Computed values

Task: estimate the r2SCAN (VASP) result for substitutional Bi solute on the Ag site at a coherent (111) twin boundary in elemental silver (Ag) in No. 225 (remark: not checked against measurements).
Answer: segregation energy (on the site nearest the fault plane, negative if bound) -0.028 eV